Sc2Mo (space group C2/m) by r2SCAN meta-GGA => resistivity times mean free path along worst axis 32.7 ×10⁻¹⁶ Ω m², spin polarisation of current 6 %
Ti6InGa (space group P-6m2, #187) by r2SCAN meta-GGA => resistivity times mean free path along worst axis 40.5 ×10⁻¹⁶ Ω m², spin polarisation of current 6 %
Sc6GeP2Se3 (space group C2/m, #12) by r2SCAN meta-GGA => colour CIELAB (L*) 66, colour CIELAB (a*) 1, colour CIELAB (b*) 4, colour CIELAB (C*) 4
Ti2Pd2In (space group P42/mnm, #136) by r2SCAN meta-GGA => electrons per atom (filled shells, In 5p) 2.5, band centre from the Fermi level (filled shells, In 5p) -2.90 eV
Sr3BiRhO6 (space group R-3c) by HSE06 hybrid DFT => calculated band gap 3.04 eV
ZrZnGa (space group P-6m2, #187) by r2SCAN meta-GGA => nearest neighbours (Zn–Ga) 2.46 Å, nearest neighbours (Zr–Zn) 2.95 Å
Lu2SiO5 (space group P21/c) by r2SCAN meta-GGA => electrons per atom (filled shells, Lu 5d) 1.2, band centre from the valence band top (filled shells, Lu 5d) -2.88 eV, electrons per atom (filled shells, Lu 4f) 14, band centre from the valence band top (filled shells, Lu 4f) -1.65 eV, electrons per atom (filled shells, Si 3p) 0.9, band centre from the valence band top (filled shells, Si 3p) -4.05 eV
B2 PrCd by r2SCAN meta-GGA => site moments without 4f moments (Pr) 0.24 μB
BaIn2F8 (space group C2/m) by r2SCAN meta-GGA => field gradient Vzz (Ba) 3.09 ×10²¹ V/m², field gradient's asymmetry (Ba) 0.20, quadrupole coupling size (Ba) 17.6 MHz, highest NQR line (Ba) 8.87 MHz, field gradient Vzz (In) 2.63 ×10²¹ V/m², field gradient's asymmetry (In) 0.27
CuInZrTe3 (space group Cmcm) by r²SCAN+rVV10 => energy of formation -0.62 eV/atom
Ba2RuCuGa6 (space group R-3m, #166) by r2SCAN meta-GGA => states at the Fermi level 0.45 per eV per atom
La2Pt3CuZn4 (space group P-4m2) by r2SCAN meta-GGA => states at the Fermi level per eV per atom of its element (La 5d) 0.86, states at the Fermi level per eV per atom of its element (La 4f) 0.11, states at the Fermi level per eV per atom of its element (Pt 5d) 0.22, states at the Fermi level per eV per atom of its element (Cu 3d) 0.10, states at the Fermi level per eV per atom of its element (Zn 3d) 0.010
NaAg2SeCl8 (space group P2/m, #10) by r²SCAN+rVV10 => calculated band gap 0.22 eV
Y5Tl3 (space group P63/mcm) by r2SCAN meta-GGA => resistivity times mean free path along worst axis 38.3 ×10⁻¹⁶ Ω m²
Sr2Pd6InSb (space group C2/m, #12) by r2SCAN meta-GGA => energy of formation -0.60 eV/atom
KPb2CeBr8 (space group P2/m, #10) by r²SCAN+U => calculated least direct gap 2.09 eV, calculated band gap with spin-orbit coupling 1.99 eV